Simulation summary

At the transition-state theory on HSE06-D3(BJ)//r2SCAN+rVV10 level, the reaction N-H* + MoCl5 → N-MoCl4* + HCl at a full inhibitor layer of acetic acid (bound by AcOH + NH2* → C2H3O2* + NH3; 4.3 per nm²) on amorphous Si3N4 with 4.3 NH2 and 4.3 NH per nm² (1.16 nm² cell, gas at 10 Pa) (remark: not checked against measurements; its edge-sharing tetrahedra may be unusually reactive; one patch of a glass that a learned potential made; the by-product is still bonded; the slab has a lower form; with estimated vibrations) shows an E_a for desorption of the gaseous product (Arrhenius, 400 °C) of 0.47 eV and a log10 of the first-order rate constant for desorption of the gaseous product in s⁻¹ at 400 °C of 12.5.
According to transition-state theory on r2SCAN+rVV10, the reaction O-H* + Hf(NMe2)4 → O-Hf(NMe2)3* + HNMe2 (Hf(NMe2)4 = tetrakis(dimethylamido)hafnium) at a full inhibitor layer of acetic acid (bound by AcOH + OH* → C2H3O2* + H2O; 4.1 per nm²), less one molecule per cell, on amorphous TiO2 with 4.1 OH/nm² (A = 1.46 nm², P = 10 Pa) (remark: not checked against measurements; one patch of a glass that a learned potential made; with estimated vibrations) has an E_a for desorption of the gaseous product (Arrhenius, 250 °C) of 0.57 eV, a log10 of the product desorption prefactor in s⁻¹ (250 °C) of 18.0 and a log10 of the first-order rate constant for desorption of the gaseous product in s⁻¹ at 250 °C of 12.5.
At the transition-state theory on r2SCAN+rVV10 level, the reaction OH* + Si(OH)(OtBu)3 → C12H27O4Si* + H2O (Si(OH)(OtBu)3 = tris(tert-butoxy)(hydroxy)silane) on amorphous SiO2 with 4.1 OH/nm² (A = 1.45 nm², P = 10 Pa) (remark: not checked against measurements; one patch of a glass that a learned potential made; the slab has a lower form; with estimated vibrations) shows an E_a for desorption of the gaseous product (Arrhenius, 250 °C) of 0.71 eV, a log10 of the product desorption prefactor in s⁻¹ (250 °C) of 12.1 and a log10 of the first-order rate constant for desorption of the gaseous product in s⁻¹ at 250 °C of 5.3.
At the transition-state theory on r2SCAN+rVV10 level, the reaction [C4H9S]* + MoO2Cl2 → Cl* + [C4H9S]MoO2Cl at a full inhibitor layer of butanethiol (bound by BuSH → C4H9S* + H*; 0.8 per nm²) on clean, unfunctionalized surface of amorphous HfO2 (A = 1.19 nm², P = 10 Pa) (remark: not checked against measurements; in the adsorbed product the ligand only bridges to the surface; one patch of a glass that a learned potential made; with estimated vibrations) shows an E_a for desorption of the gaseous product (Arrhenius, 400 °C) of 1.52 eV, a log10 of the product desorption prefactor in s⁻¹ (400 °C) of 20.3 and a log10 of the first-order rate constant for desorption of the gaseous product in s⁻¹ at 400 °C of 8.9.
According to transition-state theory on rev-vdW-DF2//r2SCAN+rVV10, the reaction C4H11O3Si* + H* → C4H10 + H2O3Si* at a full inhibitor layer of butyltrihydroxysilane (bound by Si(nBu)(OH)3 + OH* → SiC4H11O3* + H2O; 3.6 per nm²) on amorphous Al2O3 with 7.2 OH/nm² (supercell area of 1.11 nm²) (remark: r2SCAN+rVV10 missed its lab check on layers' densities and losses; one patch of a glass that a learned potential made; the slab has a lower form) has an E_a for desorption of the gaseous product (Arrhenius, 250 °C) of 0.26 eV and a log10 of the first-order rate constant for desorption of the gaseous product in s⁻¹ at 250 °C of 12.9.
At the transition-state theory on rev-vdW-DF2//r2SCAN+rVV10 level, the reaction O-H* + MoOF4 → O-MoOF3* + HF on TiN(111) surface with a full O monolayer at bulk-continuation N sites, one in three O present as O-H (A = 0.93 nm², P = 10 Pa) (remark: not checked against measurements; with estimated vibrations) shows an E_a for desorption of the gaseous product (Arrhenius, 250 °C) of 0.52 eV and a log10 of the first-order rate constant for desorption of the gaseous product in s⁻¹ at 250 °C of 11.2.
According to transition-state theory on optB88-vdW//r2SCAN+rVV10, the reaction O-H* + HfCp(OMe)3 → O-Hf(OMe)3* + CpH (HfCp(OMe)3 = (cyclopentadienyl)trimethoxohafnium) on hydroxylated monoclinic ZrO2(-111), with 4.5 bridging OH per nm² (1.33 nm² cell, gas at 10 Pa) (remark: not checked against measurements) has an E_a for desorption of the gaseous product (Arrhenius, 250 °C) of 0.64 eV and a log10 of the first-order rate constant for desorption of the gaseous product in s⁻¹ at 250 °C of 9.7.
At the transition-state theory on ωB97M-V//r2SCAN+rVV10 level, the reaction O-H* + HfCp2Me2 → O-Hf(C5H5)2Me* + CH4 (HfCp2Me2 = bis(cyclopentadienyl)dimethylhafnium) on amorphous Ta2O5 with 4.7 OH/nm² (A = 1.27 nm², P = 10 Pa) (remark: not checked against measurements; one patch of a glass that a learned potential made; the slab has a lower form) shows an E_a for desorption of the gaseous product (Arrhenius, 250 °C) of 0.14 eV and a log10 of the first-order rate constant for desorption of the gaseous product in s⁻¹ at 250 °C of 11.7.